First-principles data

* Cu2TcCl6 (R-3, rhombohedral): r2SCAN+rVV10 electrons per atom (filled shells, Cu 3d) 9.7, band centre from the valence band top (filled shells, Cu 3d) -0.72 eV, electrons per atom (filled shells, Tc 4d) 5.2, band centre from the valence band top (filled shells, Tc 4d) -3.43 eV, electrons per atom (filled shells, Cl 3p) 5.4, band centre from the valence band top (filled shells, Cl 3p) -3.77 eV
* Mg2NiGa8 (P4/mmm, tetragonal): r2SCAN electrons per atom (filled shells, Ni 3d) 8.9, band centre from the Fermi level (filled shells, Ni 3d) -2.52 eV, electrons per atom (filled shells, Ga 4s) 1.2, band centre from the Fermi level (filled shells, Ga 4s) -6.15 eV, electrons per atom (filled shells, Ga 4p) 2.2, band centre from the Fermi level (filled shells, Ga 4p) -4.08 eV
* Ag2Zn8Ga (C2/m, monoclinic): r2SCAN electrons per atom (filled shells, Ag 4d) 9.9, band centre from the Fermi level (filled shells, Ag 4d) -5.60 eV, electrons per atom (filled shells, Zn 3d) 10, band centre from the Fermi level (filled shells, Zn 3d) -7.90 eV, electrons per atom (filled shells, Ga 4s) 1.7, band centre from the Fermi level (filled shells, Ga 4s) -6.63 eV
* SbTeAt (C2/m, monoclinic): r2SCAN+rVV10 electrons per atom (filled shells, Sb 5s) 1.9, band centre from the valence band top (filled shells, Sb 5s) -8.53 eV, electrons per atom (filled shells, Sb 5p) 2.7, band centre from the valence band top (filled shells, Sb 5p) -3.29 eV, electrons per atom (filled shells, Te 5s) 1.9, band centre from the valence band top (filled shells, Te 5s) -10.81 eV
* Sr2LaMn2O7 (I4mm, tetragonal): r2SCAN+U electrons per atom (filled shells, La 5d) 1.2, band centre from the Fermi level (filled shells, La 5d) -3.86 eV, electrons per atom (filled shells, La 4f) 0.2, band centre from the Fermi level (filled shells, La 4f) -3.06 eV, electrons per atom (filled shells, Mn 3d) 4.9, band centre from the Fermi level (filled shells, Mn 3d) -4.54 eV
* Sc4PdAg2Al (R-3m, rhombohedral): r2SCAN electrons per atom (filled shells, Al 3p) 2.9, band centre from the Fermi level (filled shells, Al 3p) -2.21 eV
* FrH2AsO4 (Fdd2, orthorhombic): r2SCAN electrons per atom (filled shells, O 2p) 5.0, band centre from the valence band top (filled shells, O 2p) -2.07 eV
* Fr3NbF8 (I-42m, tetragonal): r2SCAN electrons per atom (filled shells, Nb 4d) 2.1, band centre from the valence band top (filled shells, Nb 4d) -3.60 eV, electrons per atom (filled shells, F 2p) 5.6, band centre from the valence band top (filled shells, F 2p) -1.79 eV
* TmAgSi (P-62m, hexagonal): r2SCAN electrons per atom (filled shells, Tm 5d) 2.2, band centre from the Fermi level (filled shells, Tm 5d) -2.80 eV, electrons per atom (filled shells, Ag 4d) 9.7, band centre from the Fermi level (filled shells, Ag 4d) -5.54 eV, electrons per atom (filled shells, Si 3p) 3.3, band centre from the Fermi level (filled shells, Si 3p) -2.75 eV
* C8H2O4F4·2H2O (P2_1/c, monoclinic): r2SCAN+rVV10 electrons per atom (filled shells, C 2p) 2.2, band centre from the valence band top (filled shells, C 2p) -5.65 eV, electrons per atom (filled shells, H 1s) 0.4, band centre from the valence band top (filled shells, H 1s) -7.50 eV, electrons per atom (filled shells, O 2p) 4.8, band centre from the valence band top (filled shells, O 2p) -3.83 eV
* C4H12N2O8SeU (C2/m, monoclinic): r2SCAN+rVV10 electrons per atom (filled shells, U 5f) 2.6, band centre from the valence band top (filled shells, U 5f) -1.56 eV, electrons per atom (filled shells, C 2p) 3.1, band centre from the valence band top (filled shells, C 2p) -4.44 eV, electrons per atom (filled shells, O 2p) 4.5, band centre from the valence band top (filled shells, O 2p) -2.49 eV
* Y2Rh5SnB2 (P4/mbm): r2SCAN electrons per atom (filled shells, Sn 5p) 2.7, band centre from the Fermi level (filled shells, Sn 5p) -3.78 eV, electrons per atom (filled shells, B 2p) 2.4, band centre from the Fermi level (filled shells, B 2p) -4.18 eV
* C26H36Al2Cl6N2 (P-1, triclinic): r2SCAN+rVV10 electrons per atom (filled shells, N 2p) 3.4, band centre from the valence band top (filled shells, N 2p) -5.87 eV, electrons per atom (filled shells, H 1s) 0.7, band centre from the valence band top (filled shells, H 1s) -4.90 eV, electrons per atom (filled shells, Al 3p) 0.8, band centre from the valence band top (filled shells, Al 3p) -3.32 eV
* Hf2V2Rh (I4/mmm, tetragonal): r2SCAN electrons per atom (filled shells, Hf 5d) 3.0, band centre from the Fermi level (filled shells, Hf 5d) -2.32 eV, electrons per atom (filled shells, V 3d) 3.9, band centre from the Fermi level (filled shells, V 3d) -1.39 eV, electrons per atom (filled shells, Rh 4d) 8.3, band centre from the Fermi level (filled shells, Rh 4d) -3.29 eV
* W3Ru3Ir2 (Pmmm, orthorhombic): r2SCAN electrons per atom (filled shells, W 5d) 4.8, band centre from the Fermi level (filled shells, W 5d) -3.21 eV, electrons per atom (filled shells, Ru 4d) 7.2, band centre from the Fermi level (filled shells, Ru 4d) -2.98 eV, electrons per atom (filled shells, Ir 5d) 7.8, band centre from the Fermi level (filled shells, Ir 5d) -3.64 eV
* La2MgRh3P4 (P-4m2, tetragonal): r2SCAN electrons per atom (filled shells, P 3p) 3.7, band centre from the Fermi level (filled shells, P 3p) -4.05 eV
* Rb3TlO2 (Pmmn, orthorhombic): r2SCAN+rVV10 electrons per atom (filled shells, Rb 4p) 5.9, band centre from the valence band top (filled shells, Rb 4p) -10.87 eV, electrons per atom (filled shells, Tl 6s) 1.6, band centre from the valence band top (filled shells, Tl 6s) -4.70 eV, electrons per atom (filled shells, Tl 6p) 1.2, band centre from the valence band top (filled shells, Tl 6p) -1.27 eV
* LaRhPtP2 (P4/nmm): r2SCAN electrons per atom (filled shells, La 5d) 2.2, band centre from the Fermi level (filled shells, La 5d) -3.22 eV, electrons per atom (filled shells, La 4f) 0.2, band centre from the Fermi level (filled shells, La 4f) -2.21 eV, electrons per atom (filled shells, Rh 4d) 8.3, band centre from the Fermi level (filled shells, Rh 4d) -3.01 eV
* La3Au4Ga2 (C2/m, monoclinic): r2SCAN electrons per atom (filled shells, Ga 4s) 1.3, band centre from the Fermi level (filled shells, Ga 4s) -6.37 eV, electrons per atom (filled shells, Ga 4p) 2.3, band centre from the Fermi level (filled shells, Ga 4p) -2.33 eV
* NdCdPO (R-3m, rhombohedral): r2SCAN electrons per atom (filled shells, Nd 5d) 1.5, band centre from the valence band top (filled shells, Nd 5d) -3.94 eV, electrons per atom (filled shells, Cd 4d) 10, band centre from the valence band top (filled shells, Cd 4d) -8.89 eV, electrons per atom (filled shells, P 3p) 4.5, band centre from the valence band top (filled shells, P 3p) -2.43 eV
* MgPt2Zn5 (Immm): r2SCAN electrons per atom (filled shells, Pt 5d) 9.4, band centre from the Fermi level (filled shells, Pt 5d) -3.68 eV, electrons per atom (filled shells, Zn 3d) 10, band centre from the Fermi level (filled shells, Zn 3d) -7.60 eV
* Gd2GaSbO7 (Imma, orthorhombic): r2SCAN electrons per atom (filled shells, Gd 5d) 1.1, band centre from the valence band top (filled shells, Gd 5d) -3.00 eV, electrons per atom (filled shells, Gd 4f) 7.1, band centre from the valence band top (filled shells, Gd 4f) -2.74 eV, electrons per atom (filled shells, Ga 4s) 0.5, band centre from the valence band top (filled shells, Ga 4s) -5.45 eV
* KRuCl4 (P-1, triclinic): r2SCAN+rVV10 electrons per atom (filled shells, K 3p) 6.0, band centre from the valence band top (filled shells, K 3p) -13.04 eV, electrons per atom (filled shells, Ru 4d) 6.6, band centre from the valence band top (filled shells, Ru 4d) -2.33 eV, electrons per atom (filled shells, Cl 3p) 5.4, band centre from the valence band top (filled shells, Cl 3p) -3.43 eV
* K3LuB24 (Amm2, orthorhombic): r2SCAN electrons per atom (filled shells, K 3p) 6.0, band centre from the Fermi level (filled shells, K 3p) -12.63 eV, electrons per atom (filled shells, Lu 5d) 1.5, band centre from the Fermi level (filled shells, Lu 5d) -4.53 eV, electrons per atom (filled shells, Lu 4f) 14, band centre from the Fermi level (filled shells, Lu 4f) -6.05 eV